First-principles data

SrLaAl6 (space group P4/nmm) by r²SCAN => enthalpy of formation -0.33 eV atom⁻¹
KAgBr2 (space group P3m1) by r²SCAN+rVV10 => enthalpy of formation -1.12 eV atom⁻¹
YAuSi (space group P63/mmc) by r²SCAN => enthalpy of formation -0.92 eV atom⁻¹
LaRh6GaGe3 (space group P-6m2) by r²SCAN => enthalpy of formation -0.76 eV atom⁻¹